{"formula": "Dy4GeNi3", "sg": "Pmm2, orthorhombic", "xc": "DFT-r2SCAN", "remark": "4f moments left out", "net moment [μB per atom]": 0.00}
{"formula": "chalcopyrite magnesium silicon arsenide", "xc": "a search for surface states (r²SCAN)", "remark": "may differ on a face or cut of like energy", "calculated semilocal surface band gap [eV]": 1.09}
{"formula": "(213) Ag2CdGeTe4 surface", "sg": "I-4, tetragonal", "xc": "r²SCAN+rVV10", "remark": "may be polar", "surface energy [J/m²]": 0.46}
{"formula": "NbPd5Ag2", "sg": "I4/mmm", "xc": "DFT-r2SCAN", "density [g/cm³]": 11.11, "energy above competing phases [meV/atom]": 1, "cohesive energy [eV/atom]": 4.35, "states at Fermi level [per eV per atom]": 0.33}